[r2SCAN+rVV10] bare Pt(111), reaction MoCl5 → MoCl4* + Cl* at a full inhibitor layer of bis(dimethylamino)dimethylsilane (bound by SiMe2(NMe2)2 → SiC6H17N2* + ½ H2; 1.2 per nm²), less one molecule per cell,, 1.67 nm² cell (remark: not checked against measurements): transition-state energy (relative to the separated reactants) = -3.50 eV, activation barrier (from the adsorbed state) = 0.12 eV, shift of the transition-state energy by the inhibitor (inhibited less uninhibited surface, each at its best site) = -0.40 eV, reaction energy (from the separated reactants to the adsorbed products) = -3.66 eV
[r2SCAN+rVV10] clean ruthenium (0001) surface, reaction Ru(tmm)(CO)3 → C7H5O3Ru* + H* (by C-H scission; Ru(tmm)(CO)3 = tricarbonyl(trimethylenemethane)ruthenium) at a full inhibitor layer of iodoethane (bound by EtI → C2H4* + I* + ½ H2; 2.5 per nm²), 1.57 nm² of surface per supercell (remark: not checked against measurements; an unconfirmed saddle): transition-state energy (relative to the separated reactants) = 0.64 eV, activation barrier (from the adsorbed state) = 1.33 eV, shift of the transition-state energy by the inhibitor (inhibited less uninhibited surface, each at its best site) = 4.27 eV
[r2SCAN+rVV10] amorphous Si3N4 with 4.3 NH2 and 4.3 NH per nm², reaction [C4H7O2]* + Mo(CO)6 → [C4H7O2]Mo(CO)5* + CO at a full inhibitor layer of butanoic acid (bound by nPrCOOH + NH2* → C4H7O2* + NH3; 4.3 per nm²), 1.16 nm² cell (remark: not checked against measurements; its edge-sharing tetrahedra may be unusually reactive; one patch of a glass that a learned potential made; the slab has a lower form): transition-state energy (relative to the separated reactants) = 0.88 eV, activation barrier (from the adsorbed state) = 1.39 eV, reaction energy (from the separated reactants to the adsorbed products) = 0.34 eV, reaction energy (from the separated reactants to the separated products) = 0.36 eV
[r2SCAN+rVV10] amorphous Al2O3 with 7.2 OH per nm², reaction O-H* + Ru(tmm)(CO)3 → O-Ru(CO)3(tmm·H)* (Ru(tmm)(CO)3 = tricarbonyl(trimethylenemethane)ruthenium) at a full inhibitor layer of bis(dimethylamino)dimethylsilane (bound by SiMe2(NMe2)2 + H* → SiC4H12N* + C2H7N; 1.8 per nm²), 1.11 nm² cell (remark: not checked against measurements; an unconfirmed saddle; one patch of a glass that a learned potential made; the slab has a lower form): transition-state energy (relative to the separated reactants) = 0.97 eV, activation barrier (from the adsorbed state) = 1.52 eV, shift of the transition-state energy by the inhibitor (inhibited less uninhibited surface, each at its best site) = 0.50 eV
[HSE06-D3(BJ)//r2SCAN+rVV10] a-SiO2 (4.1 OH/nm²), reaction O-[C3H9Si]* + ZrCl4 → O-ZrCl3* + [C3H9Si]Cl at a full inhibitor layer of (dimethylamino)trimethylsilane (bound by SiMe3(NMe2) + H* → SiC3H9* + C2H7N; 2.8 per nm²), less one molecule per cell,, 1.45 nm² of surface per supercell (remark: not checked against measurements; one patch of a glass that a learned potential made; the slab has a lower form): transition-state energy (relative to the separated reactants) = 0.76 eV, activation barrier (from the adsorbed state) = 1.75 eV, reaction energy (from the separated reactants to the adsorbed products) = -0.78 eV, reaction energy (from the separated reactants to the separated products) = -0.22 eV
[HSE06-D3(BJ)//r2SCAN+rVV10] amorphous Ta2O5 with 4.7 OH per nm², reaction [C6H6N]* + MoCl5 → Cl* + [C6H6N]MoCl4* at a full inhibitor layer of aniline (bound by aniline + OH* → C6H6N* + H2O; 3.9 per nm²), 1.27 nm² cell (remark: not checked against measurements; from a constrained structure, not a true saddle; one patch of a glass that a learned potential made; the slab has a lower form; the top may be a constrained point on the way into the layer): transition-state energy (relative to the separated reactants) = -0.47 eV
[optB88-vdW//r2SCAN+rVV10] a-TiO2 (4.1 OH/nm²), reaction O-H* + Ru(tmm)(CO)3 → O-Ru(CO)3(tmm·H)* (Ru(tmm)(CO)3 = tricarbonyl(trimethylenemethane)ruthenium) at a full inhibitor layer of pyridine (bound by pyridine + H* → C5H6N*; 1.4 per nm²), 1.46 nm² of surface per supercell (remark: not checked against measurements; a higher saddle may lie on the way; an unconfirmed saddle; one patch of a glass that a learned potential made; the reference layer relaxed to a lower form): transition-state energy (relative to the separated reactants) = 0.14 eV, activation barrier (from the adsorbed state) = 1.00 eV, shift of the transition-state energy by the inhibitor (inhibited less uninhibited surface, each at its best site) = 0.04 eV
[r2SCAN on r2SCAN+rVV10 geometries] OH-containing amorphous SiO2 (OH/Si molar ratio 1/6, cell composition Si36O75H6), reaction Si-OH + HCl → Si-Cl + H2O of one molecule with one Si-OH bond, for cleavage of one typical Si–O bond of length 1.62 Å, Si center bound to 4 O, departing O bound to 1 H and 1 Si, Si–O–H angle 114° (remark: barely checked against measurements; the glass is a bond-switching model; probably about 0.2 eV too low, to judge by coupled cluster on molecules; the highest of 2 saddles): transition-state energy (relative to the free gas and the empty glass) = 1.17 eV, activation barrier (from the molecule's lowest state beside the bond) = 1.42 eV
[optB88-vdW//r2SCAN+rVV10] clean tungsten (110) surface, reaction Zr(NMe2)4 → C8H23N4Zr* + H* (by C-H scission; Zr(NMe2)4 = tetrakis(dimethylamido)zirconium) at a full inhibitor layer of butanethiol (bound by BuSH → C4H9* + S* + ½ H2; 2.7 per nm²), less one molecule per cell,, 1.48 nm² of surface per supercell (remark: not checked against measurements; other bonds change too; the top may be a constrained point on the way into the layer): transition-state energy (relative to the separated reactants) = -1.00 eV, shift of the transition-state energy by the inhibitor (inhibited less uninhibited surface, each at its best site) = 2.09 eV
[r2SCAN+rVV10] amorphous Si2N2O, reaction Si-O + HBr → Si-Br + H-O of one molecule with one Si-O bond, at one 1.63 Å bond picked as typical, with the attacked Si bonded to 2 O and 2 N, and the leaving O to 2 Si at an angle of 135° to the bond (remark: barely checked against measurements; a learned potential made the glass; probably about 0.2 eV too low, to judge by coupled cluster on molecules; the highest of 2 saddles): transition-state energy (relative to the free gas and the empty glass) = 3.62 eV, activation barrier (from the molecule's lowest state beside the bond) = 0.32 eV
[optB88-vdW//r2SCAN+rVV10] bare TiN(100), reaction Mo(cht)(CO)3 → Mo(cht)(CO)2* + CO* (Mo(cht)(CO)3 = tricarbonyl(cycloheptatriene)molybdenum) at a full inhibitor layer of acetic acid (bound by AcOH → C2H3O2* + ½ H2; 5.6 per nm²), less one molecule per cell,, 1.78 nm² cell (remark: not checked against measurements; a higher saddle may lie on the way; from a constrained structure, not a true saddle; its electronic state is in doubt): transition-state energy (relative to the separated reactants) = -0.25 eV, activation barrier (from the adsorbed state) = 1.00 eV, shift of the transition-state energy by the inhibitor (inhibited less uninhibited surface, each at its best site) = 0.59 eV
[optB88-vdW//r2SCAN+rVV10] clean copper (111) surface, reaction [C5H9O2]* + Ru(tmm)(CO)3 → [C5H9O2]Ru(tmm)(CO)2* + CO (Ru(tmm)(CO)3 = tricarbonyl(trimethylenemethane)ruthenium) at a full inhibitor layer of pivalic acid (bound by tBuCOOH → C5H9O2* + ½ H2; 3.4 per nm²), 1.48 nm² of surface per supercell (remark: not checked against measurements; a higher saddle may lie on the way; an unconfirmed saddle): transition-state energy (relative to the separated reactants) = 2.26 eV, activation barrier (from the adsorbed state) = 2.87 eV
[r2SCAN on r2SCAN+rVV10 geometries] B- and P-doped silica glass with B:P:Si = 3:2:14 (simulated as Si28B6P4O75), reaction P-O + NH3 → P-NH2 + H-O of one molecule with one P-O bond, for cleavage of one typical P–O bond of length 1.58 Å, P center bound to 4 O, departing O bound to 1 B and 1 P, P–O–B angle 140° (remark: barely checked against measurements; the glass is a bond-switching model; other bonds change too; probably about 0.2 eV too low, to judge by coupled cluster on molecules): transition-state energy (relative to the free gas and the empty glass) = 1.91 eV
[r2SCAN+rVV10] amorphous HfF4, ligand transfer F* + BCl3 → Cl* + BFCl2, which hands Cl to a top Hf atom (originally bonded to 6 F), 1.39 nm² cell (remark: this method missed its lab check on barriers; a lower path may exist; much of the barrier may be the way back from a partly reacted state; one site of one small amorphous model): transition-state energy (relative to the separated reactants) = -0.42 eV, reverse barrier (from the adsorbed products) = 0.32 eV, overall barrier (largest rise from any state to a later one, desorption included) = 0.32 eV
[ωB97M-V//r2SCAN+rVV10] Cl-covered Si(001)-2×1, reaction SiH2(g) + Cl* → SiH2Cl* (insertion in a surface bond) at a surface Ge atom next to Ge, 2.36 nm² cell (remark: not checked against measurements; a lower path may exist; a structure isn't fully relaxed): transition-state energy (relative to the separated reactants) = -1.61 eV
[PBE0-D3(BJ) on r2SCAN+rVV10 geometries] hydrogenated amorphous silicon carbide (SiC:H) with 42% H (modelled as Si40C44H60), reaction Si-Si + H2 → Si-H + H-Si of one molecule with one Si-Si bond, at one 2.49 Å bond picked for a low product, with the attacked Si bonded to 3 C and 1 Si, and the leaving Si to 1 H, 2 C and 1 Si at angles of 96°, 107° and 119° to the bond (remark: barely checked against measurements; the glass is a bond-switching model; other bonds change too; probably about 0.2 eV too low, to judge by coupled cluster on molecules): transition-state energy (relative to the free gas and the empty glass) = 1.90 eV, activation barrier (from the molecule's lowest state beside the bond) = 0.94 eV